DFT results

Li2BAsO4 [Cc], gap: HSE06, wavelength: 589, thickness: 500 by an independent-particle absorption spectrum (r²SCAN, shifted to HSE06's gap) -> Abbe number (νd) 39.8
K2HBr5 [P2/m] by r²SCAN+rVV10 -> net magnetic moment μ 0.00 μB per atom
Ag2PtBr6 [I4/m] by r²SCAN+rVV10 -> formation enthalpy -0.35 eV per atom [expt.: Ag2PtBr6 (phase not stated): formation enthalpy -398 kJ/mol (single crystal, 298 K)]
titanite-type CaTiGeO5 [P2_1/c] by an independent-particle absorption spectrum (r²SCAN, shifted to HSE06's gap) -> Δn(589 nm) 0.159, index of refraction n for 589 nm light 2.02, computed blueshift of the optical absorption onset from the electronic band gap 0.12 eV
2H-LiTaS2 [P6_3/mmc] by r2SCAN -> computed min. direct gap 1.83 eV
BiAlO3 [Cm] by r2SCAN -> computed band gap Eg 2.59 eV
Rb2LiInI6 [Fm-3m] by r²SCAN+rVV10 -> mass density 4.43 g cm⁻³, formation energy ΔEcp relative to the most competing phases 55 meV/atom, cohesion energy 2.64 eV per atom
elpasolite Cs2NaBiF6 [Fm-3m] by G0W0 with spin-orbit coupling -> computed band gap Eg 7.21 eV